Calculated properties

Pt<sub>4</sub>S<sub>2</sub>Se<sub>3</sub>Te<sub>3</sub> [Cm] by rVV10 → density of states N(E) averaged over approximately E<sub>F</sub> ± 0.4 eV 0.368 states/eV per atom
Co<sub>8</sub>Au [I4/mmm], (001) facet, 5.3 Å thick film by HISS → calculated VBM–CBM gap 0.00 eV